Simulation summary

Task: estimate the LAK on r²SCAN geometries result for an O atom (bonded to 3 Ga; 3.75 Å from the defect) at interstitial H (charge -1; as a hydroxyl; nearest metals Ga at 2.3 Å, Ga at 2.4 Å, In at 2.6 Å, Ga at 2.8 Å and Ga at 3.0 Å) in a-InGaO (In:Ga = 1:5) (remark: such values missed their lab check; a learned potential made the glass; metals trap two of the electrons, and in HSE06 such forms are almost never as stable as charge +1).
Answer: quadrupole coupling C_Q of ¹⁷O 5.36 MHz

Task: estimate the PBEsol result for V3B2 (P4/mbm) (remark: not checked against measurements).
Answer: ballistic conductance per area (across the (001) plane) 0.723 ×10¹⁵ S/m², ballistic conductance per area (across the (100) plane) 0.524 ×10¹⁵ S/m², ballistic conductance per area (across the (110) plane) 0.509 ×10¹⁵ S/m², ballistic conductance per area (across the (101) plane) 0.662 ×10¹⁵ S/m², ballistic conductance per area (across the (111) plane) 0.625 ×10¹⁵ S/m² and ballistic conductance per area (mean over all planes) 0.573 ×10¹⁵ S/m²